DFT results

compound; system; method; remark; result
Co solute at the Ir(111)∥bcc-Ta(110) CSL interface; one impurity atom per 0.77 nm², near-coincidence match of 6:5 surface cells, in-plane rotation 19.5°, misfit accommodated by straining the tantalum 0.8% and -1.3%; DFT-r2SCAN; "not checked against measurements; an idealized interface, with no sites tried inside the Ta; the conductor would break within itself first"; free-surface segregation energy of a solute from a substitutional site in bulk Ir to the Ir fracture surface (negative if bound) -0.27 eV
F segregant at the N-terminated Ir(111)/WC-type TaN(0001) coincidence interface; Γ = 1/1.02 atoms/nm², 16:13 interface supercell, twisted by 13.9°, TaN lattice strained 2.7% and 2.7%; DFT-r2SCAN; "not checked against measurements; an idealized interface, with no sites tried inside the TaN; the fracture surfaces are metastable; the host has moments that may be an artifact"; E_seg,FS (solute, bulk Ir substitutional site to TaN fracture surface, negative if bound) -7.53 eV